Computed values

Formula, System, Functional, Remark, "Hf 4f7/2 binding energy (referenced to the vacuum level of the adsorbate-free surface, calibrated to one measured line) [eV]"
"hydroxylated monoclinic HfO2(-111), with 2.3 terminal OH, 2.3 bridging OH and 2.3 H2O per nm²", "surface Hf atom (bonded to 7 O, and to O of the adsorbate; 2.3 Å below the adsorbate-free surface's top heavy atom) beside adsorbed atomic O, coverage 0.76 per nm²", r2SCAN ΔSCF on r2SCAN+rVV10 geometries, "its lab check passed, but had no case like this; its calibration, in a metal, may not carry over; less sure for a transition metal in a compound", 21.14